CoSiTe4 [Cmcm] was studied in r²SCAN+rVV10, where its E$_{form}$ equals -0.03 eV/atom.
K4BN2Cl [P21/c] was studied in r²SCAN, where its E$_{form}$ equals -0.94 eV/atom.